DFT results

MnNiRuSi [F-43m]; r2SCAN; shear modulus 91.0 GPa; Young's modulus 240 GPa; Poisson ratio 0.32; density 8.21 g/cm³; hydrostatic bulk modulus 220 GPa; universal anisotropy index 0.52
Cu2GeTeSe2 [Imm2]; r2SCAN; shear modulus 28.9 GPa; Young's modulus 75.3 GPa; Poisson ratio 0.30; density 5.79 g/cm³; hydrostatic bulk modulus 63.1 GPa; universal anisotropy index 0.76
Sr2Au6Ga3 [R-3c]; r2SCAN; shear modulus 26.9 GPa; Young's modulus 73.2 GPa; Poisson ratio 0.36; density 11.4 g/cm³; hydrostatic bulk modulus 89.5 GPa; universal anisotropy index 0.46
TbBS3 [Pna21]; r2SCAN; shear modulus 31.2 GPa; Young's modulus 80.0 GPa; Poisson ratio 0.28; density 4.58 g/cm³; hydrostatic bulk modulus 61.2 GPa; universal anisotropy index 0.69
Y3PdO [Cmcm]; r2SCAN; shear modulus 33.9 GPa; Young's modulus 90.4 GPa; Poisson ratio 0.33; density 6.22 g/cm³; hydrostatic bulk modulus 89.5 GPa; universal anisotropy index 1.0
SrPd6Ge4 [P-6m2]; r2SCAN; shear modulus 40.1 GPa; Young's modulus 110 GPa; Poisson ratio 0.37; density 9.14 g/cm³; hydrostatic bulk modulus 135 GPa; universal anisotropy index 0.22
WRhPd [Cmcm]; r2SCAN; shear modulus 116 GPa; Young's modulus 305 GPa; Poisson ratio 0.32; density 15 g/cm³; hydrostatic bulk modulus 282 GPa; universal anisotropy index 0.26
NbRuRhIr [Pmmm]; r2SCAN; shear modulus 174 GPa; Young's modulus 438 GPa; Poisson ratio 0.26; density 13.9 g/cm³; hydrostatic bulk modulus 301 GPa; universal anisotropy index 0.53
NH4TlCl4 [I41/a]; r2SCAN+rVV10; shear modulus 5.5 GPa; Young's modulus 15.0 GPa; Poisson ratio 0.35; density 3.27 g/cm³; hydrostatic bulk modulus 16.9 GPa; universal anisotropy index 1.2
Sr2PtGa3 [Pmm2]; r2SCAN; shear modulus 24.4 GPa; Young's modulus 63.3 GPa; Poisson ratio 0.30; density 6.45 g/cm³; hydrostatic bulk modulus 47.5 GPa; universal anisotropy index 1.1
La2Ir4AlSn3 [P-4m2]; r2SCAN; shear modulus 30.9 GPa; Young's modulus 86.3 GPa; Poisson ratio 0.40; density 11.2 g/cm³; hydrostatic bulk modulus 138 GPa; universal anisotropy index 0.25
TiW7 [R-3m]; r2SCAN; shear modulus 138 GPa; Young's modulus 357 GPa; Poisson ratio 0.30; density 17.5 g/cm³; hydrostatic bulk modulus 291 GPa; universal anisotropy index 0.06
Cs2UBr6 [Fm-3m]; r2SCAN+U; shear modulus 5.3 GPa; Young's modulus 13.6 GPa; Poisson ratio 0.29; density 4.62 g/cm³; hydrostatic bulk modulus 10.7 GPa; universal anisotropy index 0.54
LiSrPO4 [P61]; r2SCAN; shear modulus 42.7 GPa; Young's modulus 108 GPa; Poisson ratio 0.26; density 3.55 g/cm³; hydrostatic bulk modulus 74.6 GPa; universal anisotropy index 0.15
BaCaAuN [Cmcm]; r2SCAN; shear modulus 25.9 GPa; Young's modulus 66.1 GPa; Poisson ratio 0.27; density 6.80 g/cm³; hydrostatic bulk modulus 46.2 GPa; universal anisotropy index 0.67
W3B [Cmcm]; r2SCAN; shear modulus 138 GPa; Young's modulus 364 GPa; Poisson ratio 0.32; density 17.6 g/cm³; hydrostatic bulk modulus 333 GPa; universal anisotropy index 0.54
Sc5Ni2Si [I4/mcm]; r2SCAN; shear modulus 29.5 GPa; Young's modulus 79.6 GPa; Poisson ratio 0.35; density 4.15 g/cm³; hydrostatic bulk modulus 87.7 GPa; universal anisotropy index 0.93
SrPd2O4 [I41/a]; r2SCAN; shear modulus 40.1 GPa; Young's modulus 107 GPa; Poisson ratio 0.33; density 6.52 g/cm³; hydrostatic bulk modulus 103 GPa; universal anisotropy index 1.9
SrMgBi2 [I4/mmm]; r2SCAN+rVV10; shear modulus 26.2 GPa; Young's modulus 63.4 GPa; Poisson ratio 0.21; density 6.98 g/cm³; hydrostatic bulk modulus 34.9 GPa; universal anisotropy index 0.25
Cu2MgGeSe4 [I-42m]; r2SCAN; shear modulus 25.0 GPa; Young's modulus 66.3 GPa; Poisson ratio 0.33; density 4.96 g/cm³; hydrostatic bulk modulus 63.1 GPa; universal anisotropy index 0.89
YMn2PN [Cmcm]; r2SCAN; shear modulus 85.1 GPa; Young's modulus 204 GPa; Poisson ratio 0.20; density 5.81 g/cm³; hydrostatic bulk modulus 112 GPa; universal anisotropy index 0.14
SrPd4In6 [I-42m]; r2SCAN; shear modulus 31.9 GPa; Young's modulus 84.7 GPa; Poisson ratio 0.33; density 8.06 g/cm³; hydrostatic bulk modulus 82.7 GPa; universal anisotropy index 0.24
La2PtIn3 [P63/mmc]; r2SCAN; shear modulus 39.1 GPa; Young's modulus 101 GPa; Poisson ratio 0.28; density 9.17 g/cm³; hydrostatic bulk modulus 77.8 GPa; universal anisotropy index 0.01
Sc11Ge10 [I4/mmm]; r2SCAN; shear modulus 57.1 GPa; Young's modulus 142 GPa; Poisson ratio 0.24; density 5.02 g/cm³; hydrostatic bulk modulus 91.2 GPa; universal anisotropy index 0.09
Mg14ZrZn [P-6m2]; r2SCAN; shear modulus 22.7 GPa; Young's modulus 58.3 GPa; Poisson ratio 0.28; density 2.36 g/cm³; hydrostatic bulk modulus 44.6 GPa; universal anisotropy index 0.46
Pd8Zn2Se [P4/mmm]; r2SCAN; shear modulus 43.4 GPa; Young's modulus 119 GPa; Poisson ratio 0.37; density 10.5 g/cm³; hydrostatic bulk modulus 158 GPa; universal anisotropy index 1.4
Ni5S8 [F-43m]; r2SCAN; shear modulus 37.9 GPa; Young's modulus 99.5 GPa; Poisson ratio 0.31; density 4.42 g/cm³; hydrostatic bulk modulus 88.6 GPa; universal anisotropy index 0.02
Sc2Co3Ni [R-3m]; r2SCAN; shear modulus 61.3 GPa; Young's modulus 161 GPa; Poisson ratio 0.31; density 6.59 g/cm³; hydrostatic bulk modulus 139 GPa; universal anisotropy index 0.62
Chevrel phase HoMo6Se8; r2SCAN; shear modulus 39.2 GPa; Young's modulus 101 GPa; Poisson ratio 0.29; density 7.42 g/cm³; hydrostatic bulk modulus 77.3 GPa; universal anisotropy index 1.2
Eu2FeH6 [Fm-3m]; r2SCAN; shear modulus 36.2 GPa; Young's modulus 90.3 GPa; Poisson ratio 0.25; density 6.34 g/cm³; hydrostatic bulk modulus 59.8 GPa; universal anisotropy index 0.14
ZrAu6Zn [C2/m]; r2SCAN; shear modulus 27.9 GPa; Young's modulus 78.7 GPa; Poisson ratio 0.41; density 15.9 g/cm³; hydrostatic bulk modulus 148 GPa; universal anisotropy index 1.7
Sr2InSbO6 [C2/m]; r2SCAN; shear modulus 63.4 GPa; Young's modulus 167 GPa; Poisson ratio 0.32; density 6.30 g/cm³; hydrostatic bulk modulus 153 GPa; universal anisotropy index 0.51 [observed: Sr2InSbO6 (cubic, Fm-3m): density = 6.34 g/cm³]